1. HfTaCN in P3m1, O substituting for C, 1 in 9: DFT-r2SCAN D(E) averaged from about 0.4 eV below to about 0.4 eV above E_F 0.248 states/eV per atom